hexagonal LaAuSb in P6$_3$/mmc, hexagonal, r2SCAN lattice parameters and atomic positions; r²SCAN+SOC + Boltzmann transport with a constant mean free path (remark: the same calculation in r2SCAN missed its lab check; without dispersion, so weakly bound layers or chains may lie too far apart; its Fermi surface is small, so slight doping could change this greatly); apparent carrier density from the size of the mean Hall coefficient at 295 K: 0.0205 ×10²² cm⁻³; Hall mobility at 295 K per nm of mean free path: 7.30 cm²/(V s)
Ir(111) surface with a 1/4 ML (2×2) oxygen overlayer in fcc hollow sites, Cl atom (bonded to Ir of the surface) of reacted WCl6 (split into Cl5W (on Ir and O) and Cl (on Ir)), θ = 0.98 nm⁻²; r²SCAN ΔSCF on r²SCAN+rVV10 geometries (remark: not checked against measurements; other products may be lower); core-level Cl 2p3/2 binding-energy shift (relative to Cl bonded to W in gaseous WCl6, after adding the adsorbate-free surface's work function): -3.14 eV; initial-state part of the Cl 2p3/2 shift (relative to Cl bonded to W in gaseous WCl6, after adding the adsorbate-free surface's work function): -0.83 eV; final-state (screening) part of the Cl 2p3/2 shift (relative to Cl bonded to W in gaseous WCl6, after adding the adsorbate-free surface's work function): -2.31 eV